Calculated properties

* PbGeBr6 (P312): rev-vdW-DF2 elastic constant C11 16.71 GPa, elastic constant C12 10.40 GPa, elastic constant C13 1.90 GPa, elastic constant C33 18.15 GPa, elastic constant C44 0.49 GPa
* Sr2PNbTe6 (P-3m1): MACE-MPA-0 (machine-learned potential) elastic constant C11 59.90 GPa, elastic constant C12 36.69 GPa, elastic constant C13 27.02 GPa, elastic constant C33 44.97 GPa, elastic constant C44 -5.54 GPa
* NbCu (P4/nmm): PET-MAD-S 1.6 (machine-learned potential) elastic constant C11 171.0 GPa, elastic constant C12 181.5 GPa, elastic constant C13 111.2 GPa, elastic constant C33 244.0 GPa, elastic constant C44 51.07 GPa
* lithium oxide (Li2O) (Pn-3m): revPBE (remark: doubtful: the cell is unstable against strain in DFT) elastic constant C11 48.31 GPa, elastic constant C12 50.67 GPa, elastic constant C44 36.27 GPa
* CuFeC2O6 (R-3): GGA-PBE (remark: doubtful: the cell is unstable against strain in DFT) elastic constant C11 184.4 GPa, elastic constant C12 109.8 GPa, elastic constant C13 59.93 GPa, elastic constant C33 122.5 GPa, elastic constant C44 -1.46 GPa
* RuNi2Ga (Fm-3m): MACE-MPA-0 (machine-learned potential) elastic constant C11 161.1 GPa, elastic constant C12 208.9 GPa, elastic constant C44 81.68 GPa
* ω-Ta (P6/mmm): PET-MAD-S 1.6 (machine-learned potential) elastic constant C11 284.7 GPa, elastic constant C12 126.8 GPa, elastic constant C13 103.5 GPa, elastic constant C33 390.7 GPa, elastic constant C44 -7.11 GPa
* tin dioxide (SnO2) (P3_221): GGA-PBEsol elastic constant C11 12.81 GPa, elastic constant C12 13.34 GPa, elastic constant C13 7.24 GPa, elastic constant C33 40.49 GPa, elastic constant C44 0.33 GPa